## wurtzite GaN with Ca on 16.7% of the cation sites and Zr on 16.7% of the cation sites, (0001) film at 0% biaxial strain, one quasi-random Ga32Ca8Zr8N48 cell, uniform polarization reversal through the layered hexagonal structure
r2SCAN+rVV10 results
remark: not checked against measurements
switching barrier: 328.2 meV per formula unit
energy of the reversed state relative to the start, with the dopants left in place: -3.9 meV per formula unit
spontaneous polarization (half the charge switched along c): 113.0 μC/cm²

## amorphous indium gallium oxide with an atomic In:Ga ratio of 1:5, O atom (bonded to 2 In and 1 Ga; 3.61 Å from the defect) at interstitial H (charge +1; as a hydroxyl; nearest metals Ga at 2.3 Å, Ga at 2.5 Å, Ga at 2.6 Å, Ga at 3.0 Å and Ga at 3.2 Å)
HSE06 on r2SCAN geometries results
remark: such values missed their lab check; a learned potential made the glass; the sign means little, as η is near 1
quadrupole coupling C_Q of ¹⁷O: 5.23 MHz

## single Ir impurity atom in low-density glassy SiO2, charge 0, mean over cells' lowest sites
HSE06 on r2SCAN geometries results
remark: not checked against measurements; the glass is a bond-switching model
solution energy (against a free Ir atom): -2.04 eV

## wurtzite Al0.75Sc0.25N with Zn on 8.33% of the cation sites and Hf on 8.33% of the cation sites, stress-free, one quasi-random Al28Sc12Hf4Zn4N48 cell, uniform polarization reversal through the layered hexagonal structure
LDA results
remark: the same calculation in r2SCAN+rVV10 missed its lab check; real films switch at far lower fields
intrinsic coercive field from the path's steepest slope (forward): 7.4 MV/cm
intrinsic coercive field from the path's steepest slope (backward): 7.0 MV/cm

## amorphous In-Ga-Zn oxide (In:Ga:Zn = 1:1:4), O atom (bonded to 1 In, 1 Ga and 2 Zn; 2.98 Å from the defect) at an O vacancy holding one H (charge +1; as H on metal; the missing O was bonded to 2 Ga and 2 Zn; nearest metals Ga at 1.8 Å, Ga at 1.9 Å, Zn at 2.5 Å, Zn at 2.7 Å and Zn at 3.3 Å)
r²SCAN results
remark: such values missed their lab check; a learned potential made the glass; includes a lasting rearrangement of the glass
quadrupole coupling C_Q of ¹⁷O: 3.33 MHz
field-gradient asymmetry η: 0.86

## 4H-SiC, scandium–hydrogen complex (Sc(Si)–H(i)), on the quasi-cubic site of Si, net spin 1 μB at charge -1 and 0 μB at charge -2, in a metastable form at charge -1
HSE06 results
remark: one charge is never the lowest (negative U); such barriers missed their lab check, and real ones can be far lower
classical capture barrier from the configuration-coordinate curves (electron capture at charge -1): 0.34 eV
Marcus capture barrier (electron capture at charge -1): 0.71 eV

## monoclinic ZrO2 (space group P21/c), Al on Zr's site next to interstitial H, charge +1, spin 1/2, about C1 symmetry, nucleus: O with 4 Zr at 2.15 to 2.33 Å, 2.54 Å from the atom with the most spin
HSE06 results
remark: a lower, rearranged state exists
isotropic ¹⁷O hyperfine coupling a: -5.75 MHz
axial ¹⁷O hyperfine coupling b (A∥ = a + 2b): -4.11 MHz
quadrupole coupling eQVzz/h of ¹⁷O: -0.82 MHz
field-gradient asymmetry η: 0.74
net spin on the atom (in its Voronoi cell): 0.021 electrons
net s spin on the atom (in its PAW sphere): 0.001 electrons

## cubic As1 Ga1 (space group F-43m), O interstitial at the Ga-core Lomer dislocation, Burgers vector 1/2⟨110⟩, line along ⟨110⟩, glide plane (001), core structure: 5/7 ring, one defect per 16.0 Å of line
HSE06 on r2SCAN geometries results
remark: not checked against measurements; the crystal between the cell's cores is strongly sheared
most stable charge state (at the core, Fermi level 47% of the way up the gap): 0.00 e
most stable charge state (in the bulk, Fermi level 47% of the way up the gap): 0.00 e
transition level above the bulk valence band (0/-2, in the bulk): 1.26 eV

## Ta_Ru substitution at the Σ3 (111)[1-10] STGB in CsCl-type RuAl, 6.49 solute atoms per nm²
r²SCAN results
shortest Ta-Ru distance: 2.39 Å
shortest Ta-Al distance: 2.75 Å
Bader charge of the Ta solute: 0.92 e
expansion normal to the boundary, relative to the clean one: 0.42 Å

## TiO2 in the rutile structure with Ti partially replaced by Pb and Ta (1 and 2, respectively, in 16 formula units), lowest arrangement found, stress-free, space group P1, the ideal rutile cell's axes a ≤ b
LDA results
remark: the same calculation in r2SCAN+rVV10 missed its lab check; the rutile cell can't hold a distortion that may lower it; the cell is polar, so this may be a frozen ferroelectric's response; undoped rutile TiO2 comes out much too soft
soft-mode frequency along a: 32 cm-1
soft-mode frequency along b: 32 cm-1
soft-mode frequency along c: 51 cm-1

## luzonite-type Ga0.75Al0.25As, strontium replacing aluminum, an ordered alloy
DD-RSH-CAM results
remark: a lower state may be missing; this method missed its lab check on levels
zero phonon line (electron capture at charge 0): 1.37 eV
relaxation energy (electron capture at charge 0): 0.10 eV
mean phonon energy (electron capture at charge 0): 24 meV
classical barrier to nonradiative capture (electron capture at charge 0): 4.20 eV
emission peak if radiative (electron capture at charge 0): 1.27 eV
emission width at 300 K (electron capture at charge 0): 0.17 eV

## amorphous In-Ga-Zn oxide (In:Ga:Zn = 1:4:1), O atom (bonded to 3 Ga; 3.74 Å from the defect) at an O vacancy holding two H (charge +2; as one H on metal and a hydroxyl; the missing O was bonded to 2 Ga and 1 Zn; nearest metals Ga at 1.9 Å, Ga at 2.2 Å, Zn at 2.6 Å, Ga at 3.0 Å and Ga at 3.6 Å)
LAK on r2SCAN geometries results
remark: such values missed their lab check; a learned potential made the glass
quadrupole coupling C_Q of ¹⁷O: 4.84 MHz

## CH3C(O)CHC(CH2)O* → CH3CCHC(CH2)O* + O* on the Al-terminated NiAl(100) surface
optB88-vdW//rev-vdW-DF2 results
remark: not checked against measurements
reaction energy (each species adsorbed separately): -0.47 eV

## Ta(CH3O)4(HCHO) + CH4 abstraction channel of the gas-phase Ta(CH3O)5 + CH3 reaction
ωB97X-D3(BJ) results
activation entropy at 298 K and 1 bar (from separated reactants, doublet path): -149.6 J/(mol K)
zero-point contribution to the activation enthalpy (from separated reactants, doublet path): -1.7 kJ/mol

## cubic ordered Mg0.75Cd0.25Te (space group P-43m), copper replacing cadmium, an ordered alloy
DD-RSH-CAM results
remark: this charge state isn't settled
distance from the Cu atom to its nearest neighbour, Te (charge +2): 2.57 Å
displacement of the Cu atom from the lattice site (charge +2): 0.63 Å
distance from the Cu atom to its nearest neighbour, Te (charge 0): 2.69 Å
displacement of the Cu atom from the lattice site (charge 0): 0.00 Å
distance from the Cu atom to its nearest neighbour, Te (charge -1): 2.67 Å
displacement of the Cu atom from the lattice site (charge -1): 0.01 Å

## La at the Σ9 symmetric tilt boundary with GB plane (221) and tilt axis [1-10] in bcc Mo, one solute atom per 0.89 nm²
RPBE results
remark: only its sign in r2SCAN was checked against measurements
Rice-Wang change in the work of separation per solute atom (negative if embrittling) (solute left where the cleavage finds it): -1.26 eV

## alpha-Fe, substitutional germanium
GGA-PBEsol results
remark: the same calculation in RPBE missed its lab check
isotropic principal value of the elastic dipole (positive if it expands the crystal): 3.0 eV

## clean Rh(111), ordered monolayer of the alcohol C18H38O (R-OH → RO* + ½ H2, R = octadecyl), 4.02 molecules per nm², 1 per cell
optB88-vdW on rev-vdW-DF2 geometries results
remark: not checked against measurements
reaction energy per molecule (from the uncoated surface and the gas, negative if favourable): -2.50 eV

## zinc-blende InP (space group F-43m), Fe on In's site, charge -1, spin 2, about D2d symmetry, nucleus: P with 4 In at 2.56 to 2.57 Å, 6.42 Å from the atom with the most spin, mean of 4 alike
DD-PBE0 on HSE06 geometries results
net spin on the atom (in its Voronoi cell): 0.010 electrons

## the reactant complex of the gas-phase oxidative addition Cu(hfac) + H2O → CuH(hfac)(OH), singlet; hfac: hexafluoroacetylacetonate
ωB97X-D3(BJ) results
entropy at 298 K and 1 bar relative to the separated reactants: -123.2 J/(mol K)
total Hirshfeld charge on the first reactant's atoms: -0.17 e

## H at an O vacancy site in amorphous In Hf oxide with In and Hf in the atomic ratio 5:1, mean over sites
r²SCAN results
remark: a learned potential made the glass; not checked against measurements
reaction energy per H of filling the vacancy from H2 gas (negative if favourable) (charge 0 when empty and +1 when filled, Fermi level at the conduction band minimum): -0.46 eV
reaction energy per H of filling the vacancy from H2 gas (negative if favourable) (charge +2 when empty and +1 when filled, Fermi level at the conduction band minimum): 0.00 eV

## SiI3CH3* → SiI2CH3* + I* on the Si/Ti-terminated C54-TiSi2(131) surface (lattice parameters a < b < c)
harmonic transition-state theory on RPBE//rev-vdW-DF2 results
remark: an adsorbate has partly split; it probably has a faster way to split; further bonds break past the saddle
log10 of the forward rate constant in s⁻¹ (200 °C): 12.2
log10 of the forward rate constant in s⁻¹ (300 °C): 12.3
log10 of the forward rate constant in s⁻¹ (400 °C): 12.3

## Ga vacancy near the a-Al2O3/a-InGaZnO4 heterojunction, 2.2 Å into the amorphous InGaZnO4 from interface 1
HSE06 results
remark: one site in one model; shallow levels aren't counted; includes a wider rearrangement of the stack
stable charge with the Fermi level at the VBM of amorphous InGaZnO4: 3 e
stable charge with the Fermi level at the CBM of amorphous InGaZnO4: -3 e

## MFM capacitor at 0 V (ferroelectric: Pca21 Hf0.5Zr0.5O2 (001), both electrodes: Si-terminated CoSi2 (001)), 8 cation planes thick, ordered alloy, fluorite-type CoSi2 strained to fit the film, abrupt single-domain model, polarization counted from cubic fluorite, with 1/2 O removed for each outermost cation at its top interface, polarized away from the top interface
PBEsol on r2SCAN+rVV10 geometries results
remark: not checked against measurements; the electrode is strained by up to 5.1%; includes any change in the interface's reconstruction
energy change from the stoichiometric interface (relative to O2 at 0 K, uncorrected): 4.22 eV per O removed

## amorphous TiO2 network, reaction Ti-O + HCl → Ti-Cl + H-O of one molecule with one Ti-O bond, at one 1.92 Å bond picked for a low transition state, with the attacked Ti bonded to 5 O, and the leaving O to 3 Ti at angles of 101° and 131° to the bond
PBE0-D3(BJ) on r2SCAN+rVV10 geometries results
remark: a learned potential made the glass
calculated gap of the cell at Γ (before the molecule comes): 4.97 eV
calculated gap of the cell at Γ (with the molecule beside it, before it reacts): 4.93 eV

## m-HfO2, niobium–tin complex (Nb(Hf)–Sn(Hf)), charge 0, spin 1/2, about C1 symmetry, nucleus: Hf with 7 O at 2.05 to 2.25 Å, 3.4 Å from the atom with the most spin
PBEsol on HSE06 geometries results
remark: hardly checked against measurements for such a metal; the isotropic part lacks core polarization
isotropic ¹⁷⁷Hf hyperfine coupling a: 9.34 MHz
axial ¹⁷⁷Hf hyperfine coupling b (A∥ = a + 2b): 0.63 MHz

## β-Ga2O3, interstitial nickel atom, charge +2, 2 unpaired electrons
r²SCAN results
distance from Ni to O (the 6th nearest O): 2.23 Å
stretching force constant between Ni and O (the 6th nearest O): 0.1 eV/Å²
distance from Ni to Ga (the nearest Ga): 2.37 Å
stretching force constant between Ni and Ga (the nearest Ga): 7.5 eV/Å²
distance from Ni to Ga (the 2nd nearest Ga): 2.52 Å
stretching force constant between Ni and Ga (the 2nd nearest Ga): 4.9 eV/Å²

## amorphous indium gallium zinc oxide with an atomic ratio of In:Ga:Zn = 5:1:3, O atom (bonded to 1 Ga and 3 Zn; 2.64 Å from the defect) at an O vacancy holding one H (charge +1; as H on metal; the missing O was bonded to 2 In and 2 Zn; nearest metals Zn at 1.9 Å, Zn at 2.0 Å, In at 2.2 Å, In at 2.4 Å and Ga at 3.3 Å)
LAK on r2SCAN geometries results
remark: such values missed their lab check; a learned potential made the glass
quadrupole coupling C_Q of ¹⁷O: 3.04 MHz

## reaction Ru(cymene)(chd)* → Ru(cyclo[C(CH(CH2)(CH3))CHCHC(CH3)CHCH])(chd)* + H* on Ru(10-15) precovered with 0.6 cymene per nm², 1.69 nm² cell, chd: 1,3-cyclohexadiene, cymene: p-cymene
optB88-vdW//rev-vdW-DF2 results
remark: the same calculation in rev-vdW-DF2 missed its lab check on clean surfaces' barriers; an adsorbate's ring lies on the surface, and has nearly left its metal; it may split as it lands; the search may have missed a lower arrangement of the layer
activation barrier from the adsorbed reactant: 0.70 eV

## free-standing (001) slab of polar orthorhombic (Pca21) Hf0.5Zr0.5O2 with 8 cation layers, polar axis c, Hf and Zr in alternate planes, with 1 × (F⁻ added on the positive face and O replaced by F on the negative face) per 26 Å² cell
r2SCAN+rVV10 results
remark: not checked against measurements; rough, as the bare film leaves this phase
energy change from the bare film (per pair of charges put on the faces, taking up HF and giving off H2O, negative if favorable): -1.710 eV

## nitrided SiO2 layer on (001)-oriented Si, added N atom (bonded to 3 Si at 1.83 to 1.85 Å; 1.8 Å into the Si from the interface) at a Si dangling bond (backed by three Si) with N in place of the Si (charge 0; 1.8 Å into the Si from the interface) in a stack
r2SCAN ΔSCF on HSE06 geometries results
remark: atoms' shifts narrowly missed their lab check; one small model of the interface
core-level N 1s binding energy (from the valence band maximum of Si, calibrated to one measured line): 397.38 eV

## Si–N bond-breaking reaction between H2PO4⁻ and a cluster mimicking silicon nitride (Si(NHSiH3)2(NH2)-NH2) under aqueous conditions, 3 further explicit waters, etchant at 1 mol/L, an alternative to the lowest path found, associative path
r2SCAN-D4/SMD//B3LYP-D4 results
remark: this method missed its lab check; ωB97M-V's Si-N barriers are far below those from measured etch rates
Gibbs energy barrier at 25 °C (largest rise from the reactants or any minimum reached first): 29.3 kJ/mol